Simulation summary

Calculations on CaY3Ir8 [R3m, no. 160] with DFT (r2SCAN) yield an average interband ε₂ between 800 and 2500 nm of 60.
With DFT (r2SCAN), we obtain for Sr2IrO3 [Immm, no. 71] a σ_abs/V for a small spherical nanoparticle in water at λ = 400–700 nm of 26 μm²/μm³ and a σ_abs/V for a small spherical nanoparticle in water at λ = 700–1350 nm of 2.0 μm²/μm³.
Calculations on K3Sr2BiO6 [C2/m, no. 12] with DFT (r2SCAN) yield a nearest-neighbour bond length d(Bi–O) of 2.16 Å, a nearest-neighbour bond length d(Sr–O) of 2.53 Å and a nearest-neighbour bond length d(K–O) of 2.71 Å.
Calculations on Rb3Al2As3 [P2_1/m, no. 11] with r²SCAN+rVV10 shifted to the HSE06 gap yield a calculated absorption onset relative to the band gap of 0.17 eV, an optical absorption edge at 10 μm⁻¹ (direct transitions only) of 2.55 eV, a direct contribution to the absorption coefficient at 589 nm of 0.0082 per μm and an ideal solar cell efficiency η (thickness L = 0.5 μm, direct absorption) of 16.1 %.
Calculations on Ta3Al [Cmcm] with DFT (r2SCAN) yield a σ_abs/V for a small spherical nanoparticle in water at λ = 400–700 nm of 12 μm²/μm³ and a σ_abs/V for a small spherical nanoparticle in water at λ = 700–1350 nm of 3.7 μm²/μm³.
Calculations on Rb2LiYSb2 [Ibam, no. 72] with r²SCAN+rVV10 yield a ΔE_hull of 20 meV per atom, a cohesive energy per atom of 3.07 eV per atom, a mass density of 3.85 g/cm3 and a SOC-corrected formation energy of -0.868 eV per atom.
Calculations on Sn-119 Mossbauer data on RhIrCuSn [F-43m, no. 216] with DFT (r2SCAN) yield a Sn Mössbauer isomer shift with respect to CaSnO3 or SnO2 of 1.16 mm/s and an electric quadrupole splitting at the tin nucleus of 0.00 mm/s.
With DFT (r2SCAN), we obtain for AgAuZn2 [Cm, no. 8] an Ag 4d electron count per atom (filled states) of 9.9, a barycentre of the filled part of the Ag 4d band referenced to the Fermi energy of -5.35 eV, an Au 5d electron count per atom (filled states) of 9.8, a barycentre of the filled part of the Au 5d band referenced to the Fermi energy of -5.04 eV, a Zn 3d electron count per atom (filled states) of 10 and a barycentre of the filled part of the Zn 3d band referenced to the Fermi energy of -7.84 eV.
Calculations on IrPt2B2 [C2/m, no. 12] with DFT (r2SCAN) yield an average Ir Bader charge of -0.26 e, an average Pt Bader charge of -0.32 e and an average B Bader charge of 0.45 e.
Calculations on RuRhSn4 [I4/mcm] with DFT (r2SCAN) yield an unscreened Drude ħω_p of 4.34 eV, a lowest of the three principal unscreened plasma energies of 3.51 eV, a first (lowest) plasmon energy of 15.61 eV, a solar absorptance of an opaque sample of 45 %, a daylight transmission at 10 nm thickness of 34 % and a hyperbolic bandwidth of 0.00 eV.
Calculations on MoPt6Zn [P4/mmm, no. 123] with DFT (r2SCAN) yield a magnitude of the Zn quadrupole coupling constant of 2.79 MHz and a max. NQR freq. (Zn) of 0.837 MHz.
With DFT (r2SCAN), we obtain for LaYGa4 [I-4m2, no. 119] an average QTAIM atomic volume of La of 23.2 Å³, an average QTAIM atomic volume of Y of 17.7 Å³ and an average QTAIM atomic volume of Ga of 23.3 Å³.
Calculations on La3Sb2S [P-3m1, no. 164] with r²SCAN+rVV10 (remark: metallic, and in good metals electrons carry most of the heat) yield a κe at 300 K (Wiedemann–Franz, r2SCAN) of 15 W m⁻¹ K⁻¹, a ratio of bulk modulus to shear modulus of 1.77, a longitudinal acoustic velocity of 4.32 km s⁻¹, a transverse sound velocity of 2.45 km s⁻¹, an average sound speed v_avg of 2.73 km s⁻¹, a θD of 257 K and a κ_min of 0.51 W m⁻¹ K⁻¹.
Calculations on Zr2Fe3Ir [R-3m, no. 166] with DFT (r2SCAN) yield an average Zr Bader charge of 1.46 e, an average Fe Bader charge of -0.29 e and an average Ir Bader charge of -2.04 e.
With r²SCAN+rVV10 shifted to the HSE06 gap, we obtain for SrIn2As2 [P2/m, no. 10] a refractive index at 589 nm nearly parallel to a* of 4.06, a refractive index along the b axis at 589 nm of 4.10 and a n(589 nm) at 8° from c of 4.33.
Calculations on Ag6Zn5In [Cmmm, no. 65] with DFT (r2SCAN) yield a silver 4d density of states at the Fermi energy per eV per silver atom of 0.036, a zinc 3d density of states at the Fermi energy per eV per zinc atom of 0.004, an indium 5s density of states at the Fermi energy per eV per indium atom of 0.069 and an indium 5p density of states at the Fermi energy per eV per indium atom of 0.45.